Computed values

We ran LDA on monoclinic C4Mo2TiZr (010) (C2/m) (4.6 Å thick film) and found that its near-Fermi-level density of states (DOS, window half-width ≈ 0.2 eV) is 0.433 states/eV per atom.